When Hf on Al's site in theta-Al2O3 (C2/m) (charge 0, spin 1/2, on the Al site with 6 O at a mean 1.93 Å, about Cs symmetry, nucleus: Hf with 6 O at 2.04 to 2.25 Å, part of the defect and with the most spin) is calculated with r2SCAN on HSE06 geometries, the integrated spin magnetization in the atom's Voronoi volume is 0.420 electrons.
When a Mn(Ti) center in rutile (titania) (charge +1, spin 2, about C1 symmetry, nucleus: Ti with 6 O at 1.91 to 2.07 Å, 2.92 Å from the atom with the most spin, mean of 2 alike) is calculated with PBEsol on HSE06 geometries (remark: a lower, rearranged state exists), the integrated spin magnetization in the atom's Voronoi volume is 0.006 electrons.
We ran PBEsol on HSE06 geometries on the Zr(Si)-Zr(Si) associate in alpha-quartz silicon dioxide (charge +1, spin 1/2, about C1 symmetry, nucleus: Zr with 4 O at 1.91 to 2.10 Å, part of the defect, 2.1 Å from the atom with the most spin) and found that its integrated spin magnetization in the atom's Voronoi volume is -0.005 electrons.
We ran DD-PBE0 on HSE06 geometries on the F(O)-Ti(Zr) associate in monoclinic zirconium dioxide (P2_1/c) (charge -1, spin 1, on the O site with 3 Zr at a mean 2.09 Å, about C1 symmetry, nucleus: Zr with 7 O at 2.09 to 2.27 Å, 3.28 Å from the atom with the most spin) and found that its integrated spin magnetization in the atom's Voronoi volume is 0.036 electrons.
We ran r2SCAN on HSE06 geometries on the Ba(Hf)-V(O) associate in monoclinic hafnia (P2_1/c) (charge +1, spin 1/2, on the O site with 3 Hf at a mean 2.08 Å, about C1 symmetry, nucleus: Hf with 7 O at 2.02 to 2.32 Å, 4.81 Å from the atom with the most spin) (remark: this charge is never the stable one) and found that its integrated spin magnetization in the atom's Voronoi volume is 0.000 electrons.
When a Ni(Hf) center in hafnium orthosilicate (HfSiO4) (I4_1/amd) (charge -2, spin 1, about C2v symmetry, nucleus: Hf with 8 O at 2.06 to 2.31 Å, 3.43 Å from the atom with the most spin, mean of 2 alike) is calculated with DFT-HSE06, the integrated spin magnetization in the atom's Voronoi volume is 0.001 electrons and the d-orbital spin population in the atom's PAW sphere is 0.001 electrons.
We ran r2SCAN on HSE06 geometries on the Ca(Y)-F(O) associate in C-type yttria (charge -1, spin 1/2, on the Y site with 6 O at a mean 2.28 Å, about C1 symmetry, nucleus: Y with 5 O at 2.22 to 2.33 Å and 1 F at 2.42 Å, 4.0 Å from the atom with the most spin) and found that its integrated spin magnetization in the atom's Voronoi volume is 0.132 electrons.
When the Ge(Si)-S(Si) associate in silicon (Si) (charge +1, spin 1/2, about C3v symmetry, nucleus: Si with 4 Si at 2.35 to 2.36 Å, 5.76 Å from the atom with the most spin, mean of 3 alike) is calculated with DD-PBE0 on HSE06 geometries, the integrated spin magnetization in the atom's Voronoi volume is 0.016 electrons.
When Sb on La's site in hexagonal La2O3 (P-3m1) (charge -1, spin 1/2, about Cs symmetry, nucleus: O with 5 La at 2.43 to 2.82 Å, 2.8 Å from the atom with the most spin) is calculated with r2SCAN on HSE06 geometries (remark: this charge is never the stable one), the integrated spin magnetization in the atom's Voronoi volume is 0.063 electrons.
When the Si(C)-Ti(Si) associate in 4H-silicon carbide (4H polytype, charge +3, spin 1/2, on the quasi-cubic site of C and the quasi-cubic site of Si, about Cs symmetry, nucleus: C with 4 Si at 1.88 to 1.91 Å, 3.21 Å from the atom with the most spin, mean of 2 alike) is calculated with r2SCAN on HSE06 geometries (remark: the ground state is unsure), the integrated spin magnetization in the atom's Voronoi volume is 0.058 electrons.
We ran DFT-HSE06 on the Fe(Ga)-Zn(Ga) associate in monoclinic gallium(III) oxide (charge +1, spin 3/2, on the Ga site with 4 O at a mean 1.84 Å and the Ga site with 6 O at a mean 2.00 Å, about C1 symmetry, nucleus: Fe with 6 O at 1.72 to 2.00 Å, part of the defect and with the most spin) (remark: the ground state is unsure) and found that its integrated spin magnetization in the atom's Voronoi volume is 2.757 electrons, its s-orbital spin population in the atom's PAW sphere is 0.015 electrons, its p-orbital spin population in the atom's PAW sphere is 0.023 electrons and its d-orbital spin population in the atom's PAW sphere is 2.694 electrons.
When C on O's site next to Ta on Hf's site in HfZrO4 (Pc) (polar orthorhombic phase, Hf and Zr in alternate (001) planes, charge 0, spin 1/2, on the O site with 2 Hf and 1 Zr at a mean 2.11 Å, about C1 symmetry, nucleus: Ta with 1 C at 1.97 Å and 6 O at 2.04 to 2.26 Å, part of the defect, 1.97 Å from the atom with the most spin) is calculated with r2SCAN on HSE06 geometries (remark: this charge is never the stable one), the integrated spin magnetization in the atom's Voronoi volume is 0.063 electrons.
We ran DD-PBE0 on HSE06 geometries on a Hg(Ga) center in gallium(III) phosphide (GaP) (charge 0, spin 1/2, about Cs symmetry, nucleus: P with 3 Ga at 2.32 to 2.35 Å and 1 Hg at 2.48 Å, 4.05 Å from the atom with the most spin, mean of 2 alike) (remark: probably depends on the cell's size; sensitive to the k-mesh) and found that its integrated spin magnetization in the atom's Voronoi volume is 0.049 electrons.
We ran DD-PBE0 on HSE06 geometries on a Ta(i) center in gallium(III) arsenide (GaAs) (charge +1, spin 1, about C3v symmetry, nucleus: Ga with 4 As at 2.44 to 2.45 Å, 4.7 Å from the atom with the most spin, mean of 6 alike) and found that its integrated spin magnetization in the atom's Voronoi volume is 0.008 electrons.
When a Zn(Si) center in zincblende Si0.5Ge0.5 (an ordered alloy, charge -1, spin 1/2, about Cs symmetry, nucleus: Ge with 4 Si at 2.40 to 2.41 Å, 3.89 Å from the atom with the most spin) is calculated with r2SCAN on HSE06 geometries (remark: probably depends on the cell's size), the integrated spin magnetization in the atom's Voronoi volume is 0.026 electrons.
When an Ag(Ti) center in tetragonal STO (I4/mcm) (charge -1, spin 1, about C1 symmetry, nucleus: Ag with 6 O at 2.07 to 2.09 Å, part of the defect and with the most spin) is calculated with PBEsol on HSE06 geometries (remark: some of the distortion may be the host's own), the integrated spin magnetization in the atom's Voronoi volume is 0.763 electrons.